Calculated properties

| Crystal | System | Functional | Remark | Result |
|---|---|---|---|---|
| aqueous-phase scission of the hafnium–oxygen bond in Hf(OH)₃-OHf(OH)₃ (a molecular model for HfO₂) by the Cl⁻ ion | 3 further explicit waters, etchant at 1 mol/L, a path on which the metal first binds the new group | ωB97M-V/C-PCM//B3LYP-D4 | this method missed its lab check; the change with temperature is unreliable; the metal has fewer neighbors than in many solids, so may react far more easily than its film; the metal may hold too few waters; ωB97M-V's barriers on metals are below measured ones; forms with a further bridge, which can be much lower, were left out | log10 of the Eyring rate per bond in s⁻¹ (80 °C, 1 mol/L of etchant) 2.0 |
| hydroxylated monoclinic ZrO₂(1̄11) with 4.5 bridging OH nm⁻² | reaction [C4H11O3P]* + Ru(tmm)(CO)3 → [C4H11O3P]Ru(tmm)(CO)2* + CO (Ru(tmm)(CO)3 = tricarbonyl(trimethylenemethane)ruthenium) at a full inhibitor layer of butylphosphonic acid (bound by BuPO3H2 + OH* → PC4H10O3* + H2O; 4.5 per nm²), 1.33 nm² cell, gas at 10 Pa | transition-state theory on rev-vdW-DF2//r²SCAN+rVV10 | not checked against measurements; the reference layer relaxed to a lower form; the separated products may be too high; with estimated vibrations | Arrhenius activation energy of desorption of the gaseous product (250 °C) 0.41 eV; log10 of the rate constant of desorption of the gaseous product in s⁻¹ (250 °C) 8.2 |